Computed values

## the gas-phase reaction AsCl2(OtBu) → AsCl2 + OtBu
a collision-limit estimate on ωB97M(2)//PBE0-D3(BJ) results
remark: not checked against measurements
log10 of an upper bound on the high-pressure rate constant in s⁻¹ (200 °C): -14.9
log10 of an upper bound on the high-pressure rate constant in s⁻¹ (300 °C): -8.9
log10 of an upper bound on the high-pressure rate constant in s⁻¹ (400 °C): -4.7

## Al self-interstitial diffusion along the Σ3 (112)[1-10] symmetric tilt GB in CsCl-type RhAl
RPBE results
remark: not checked against measurements; a path might leave an antisite behind
migration barrier (along [11-1]): 0.96 eV
migration barrier in the easiest direction minus the bulk's: 0.27 eV
migration barrier in the easiest direction minus the bulk's, plus the segregation energy: -2.57 eV

## gaseous GeHBr, name: bromogermylene
CCSD(T)//ωB97X-D3(BJ) results
remark: not checked against measurements
adiabatic ionization energy: 9.25 eV
vertical electron affinity: 1.22 eV
adiabatic electron affinity: 1.40 eV
anion vertical detachment energy: 1.52 eV

## amorphous mixed oxide of indium, gallium and zinc in the atomic proportions 5:1:3, Ga atom (bonded to 4 O at 1.80 to 1.86 Å), pristine structure from quench run 2
r2SCAN results
remark: such values missed their lab check; a learned potential made the glass
quadrupole coupling C_Q of ⁷¹Ga: 12.8 MHz
field-gradient asymmetry η: 0.04

## vitreous TiSi2O6, reaction Ti-O + H2O → Ti-OH + H-O of one molecule with one Ti-O bond, at one typical 1.79 Å bond of the attacked TiO4 unit, leaving O attached to 1 Si and 1 Ti, its other bond at 165° to this one
PBE0-D3(BJ) on r2SCAN+rVV10 geometries results
remark: a learned potential made the glass
calculated gap of the cell at Γ (before the molecule comes): 5.76 eV
calculated gap of the cell at Γ (with the molecule beside it, before it reacts): 5.85 eV

## Pt2Ga (space group Pmma), r2SCAN structure, axes b < c < a
HSE06 results
ballistic conductance per area (across the (001) plane): 0.0950 ×10¹⁵ S/m²
ballistic conductance per area (across the (100) plane): 0.129 ×10¹⁵ S/m²
ballistic conductance per area (across the (010) plane): 0.150 ×10¹⁵ S/m²
ballistic conductance per area (across the (110) plane): 0.152 ×10¹⁵ S/m²
ballistic conductance per area (across the (101) plane): 0.101 ×10¹⁵ S/m²
ballistic conductance per area (across the (011) plane): 0.141 ×10¹⁵ S/m²

## baddeleyite-type HfO2, complex of an O vacancy and F incorporated on the O sublattice (V_O–F_O), charge 0, spin 1/2, on the O site with 4 Hf at a mean 2.20 Å and the O site with 3 Hf at a mean 2.08 Å, about C1 symmetry, nucleus: Hf with 7 O at 2.04 to 2.26 Å, 5.75 Å from the atom with the most spin
HSE06 results
net spin on the atom (in its Voronoi cell): 0.008 electrons
net s spin on the atom (in its PAW sphere): 0.001 electrons
net d spin on the atom (in its PAW sphere): 0.007 electrons

## aqueous cleavage of the Si-As bond of Si(OH)3-AsH2 (a cluster model of arsenic-doped silicon) by F⁻, extra explicit waters: 3, etchant: 1 M, mechanism: associative
LC-ωPBE-D3(BJ)/SMD//B3LYP-D4 results
remark: this method missed its lab check; the change with temperature is unreliable
log10 of the Eyring rate per bond in s⁻¹ (80 °C, 1 mol/L of etchant): 4.0